Simulation summary

r2SCAN predicts that the 193Ir Mössbauer effect in Sc$_{2}$IrPdIn$_{4}$ [Amm2, No. 38] has a ΔE$_{Q}$(Ir) of 1.16 mm/s, a V$_{zz}$ at the Ir nucleus of 7.53 ×10²¹ V/m² and a (V$_{xx}$ − V$_{yy}$)/V$_{zz}$ at the Ir site of 0.00.
r2SCAN predicts that the 197Au Mössbauer effect in Mg$_{4}$Au$_{2}$Ga$_{5}$ [P2/m, No. 10] has a ΔE$_{Q}$(Au) of 2.43 mm/s, a V$_{zz}$ at the Au nucleus of 22.8 ×10²¹ V/m² and a (V$_{xx}$ − V$_{yy}$)/V$_{zz}$ at the Au site of 0.19.
HSE06 predicts that a Bi vacancy in Sr$_{3}$BiN [Pm$\bar{3}$m, No. 221] (remark: further charges may be stable) has a double donor level (2+/+) above E$_{v}$ of 0.14 eV, a double donor level (2+/+) below E$_{c}$ of 0.78 eV, a donor level (+/0) above E$_{v}$ of 0.92 eV and a donor level (+/0) below E$_{c}$ of 0.00 eV.
r2SCAN + SOC gives Cs$_{2}$LaGdO$_{4}$ [P$\bar{3}$m1, No. 164] a m$_{L}$(Gd) with spins along the a direction of 0.016 μ_B and an orbital magnetic moment of gadolinium with spins along [−0.09 −0.18 1] of 0.019 μ_B.